Simulation summary

At the DFT (r2SCAN) level, H interstitial defect in amorphous InGaZnO4 (in charge state +1, bonded as H–O(In)2 with O–In distances 2.12, 2.13 Å, next O 2.54 Å from H) (remark: a learned potential made the glass; this method's wavenumbers just missed their lab check) shows a harmonic O-H stretch wavenumber of 3796 cm-1, a O-H bond length of 0.963 Å and a Bader charge of H of 0.58 e.